[PBEsol] Cu3Ir4Ge2 [P-3m1]: wavenumber of the lowest-lying optical phonon at the Brillouin zone centre (negative if imaginary) = 79.37 cm^-1
[MVS] Zr3GeO8 [P-43m] (remark: doubtful): hole effective mass (harmonic mean over directions) = 2.866 m_0